Calculated properties

Calculations on an Al atom (bonded to 4 O at 1.78 to 1.89 Å; 1.9 Å from the defect's centre; 2.9 Å into the amorphous Al2O3 from the interface) at an O vacancy (charge 0; 3.3 Å into the amorphous Al2O3 from the interface) in a stack of non-crystalline Al₂O₃ layer over a non-crystalline In₃GaZn₂O₈ underlayer with HSE06 ΔSCF (remark: atoms' shifts narrowly missed their lab check; one small model of the interface; the frozen core made Al's shifts 12% off in test molecules) yield a core-level Al 2p binding-energy shift (relative to the same atom without the defect) of -0.60 eV.